First-principles data

[DFT (r2SCAN)] Hf₂V₃Rh intermetallic in R3̄m, (0001)-plane biaxial strain: +1%: average volume per atom = 16.3 Å3/atom
[DFT-PBEsol] vanadium selenide V₃Se in I4̄2m: average volume per atom = 13.3 Å3/atom
[DFT (r2SCAN)] LiK2F6 in P-62m: average volume per atom = 13.8 Å3/atom
[DFT-PBEsol] TiIrCuIn intermetallic in F4̄3m, (111)-plane biaxial strain: -1.6%: average volume per atom = 15.1 Å3/atom